crystal	space group	theory	calculated band gap [eV]
BeZnTe2	Cm	HSE	2.8